Task: estimate the PBEsol result for CaS$_{3}$V (Cmc2$_{1}$).
Answer: formation energy -1.2 eV/atom

Q: What does rev-vdW-DF2 give for Ga$_{2}$Ir$_{2}$ScSr (P$\bar{3}$m1)?
A: The formation energy is -0.7 eV/atom.

Task: estimate the r2SCAN+rVV10 result for InSc$_{2}$Te (R3m) (remark: doubtful: it includes the strain energy of another functional's geometry).
Answer: formation energy -0.8 eV/atom

Task: estimate the MS-PBEl result for Ca$_{2}$MoO$_{6}$Sc (C2/m) (remark: doubtful).
Answer: formation energy -2.8 eV/atom

Task: estimate the LDA result for CdF$_{6}$Pt (P$\bar{3}$1c) (remark: doubtful: it includes the strain energy of another functional's geometry).
Answer: formation energy -1.9 eV/atom

Task: estimate the HSE06 result for tristrontium dibismuthide (R$\bar{3}$c) (remark: doubtful: it includes the strain energy of another functional's geometry).
Answer: formation energy -1.0 eV/atom

Q: What does MACE-MPA-0 (machine-learned potential) give for IrPdSi$_{2}$ (Pmc2$_{1}$)?
A: The formation energy is -0.6 eV/atom.

Task: estimate the PBEsol result for Hf2FeCd (P4/mmm).
Answer: formation energy -0.2 eV/atom

Q: What does r2SCAN give for TlRuCrO6 (P312)?
A: The formation energy is -1.3 eV/atom.

Q: What does r2SCAN-L give for As$_{5}$Sb$_{3}$Sc$_{10}$Te$_{2}$ (Amm2) (remark: doubtful: it includes the strain energy of another functional's geometry)?
A: The formation energy is -1.3 eV/atom.

Task: estimate the MACE-MPA-0 (machine-learned potential) result for Zn7S5SeTe (R3m).
Answer: formation energy -0.4 eV/atom

Q: What does r2SCAN give for HfZrCo2Ni2Zn2 (P-4m2) (remark: doubtful: it includes the strain energy of another functional's geometry)?
A: The formation energy is -0.3 eV/atom.

Q: What does PBEsol give for ordered ScTe$_{0.5}$Se$_{0.5}$ (P1)?
A: The formation energy is -1.4 eV/atom.

Task: estimate the PBEsol result for NiRh$_{4}$Ti$_{3}$ (P4/mmm).
Answer: formation energy -0.6 eV/atom

Task: estimate the MS0 result for Au$_{3}$Ti (Pmmn) (remark: doubtful: it includes the strain energy of another functional's geometry).
Answer: formation energy -0.5 eV/atom

Q: What does PET-OMAD-S (machine-learned potential) give for ordered PbHgSe$_{0.5}$Te$_{1.5}$ (P$\bar{4}$m2)?
A: The formation energy is -0.1 eV/atom.

Q: What does PBEsol give for Ge$_{2}$K$_{2}$Se$_{5}$ (P2$_{1}$/c)?
A: The formation energy is -0.7 eV/atom.

Task: estimate the optB88-vdW result for AsAu$_{3}$Se$_{3}$ (R3c) (remark: doubtful: it includes the strain energy of another functional's geometry).
Answer: formation energy 0.0 eV/atom

Task: estimate the r2SCAN result for C$_{6}$GeSi$_{5}$ (P3m1).
Answer: formation energy 0.5 eV/atom

Task: estimate the revTPSS result for ZrTiSiGe (Pmmm).
Answer: formation energy -0.6 eV/atom

Q: What does MACE-MPA-0 (machine-learned potential) give for Ge$_{6}$SSe$_{6}$Sn (R3m)?
A: The formation energy is -0.2 eV/atom.

Task: estimate the SOGGA11 result for Rh4NiPtAl6 (C2/m).
Answer: formation energy -1.0 eV/atom

Task: estimate the r2SCAN result for calcium dicarbide-II.
Answer: formation energy -0.2 eV/atom
Measurements on CaC2 (C11, I4/mmm) find a formation enthalpy of -59.8 kJ/mol, or -0.207 eV/atom (298 K).

Task: estimate the r2SCAN result for ordered Mg$_{0.5}$Cd$_{0.5}$S$_{0.25}$Se$_{0.5}$Te$_{0.25}$ (Amm2).
Answer: formation energy -1.0 eV/atom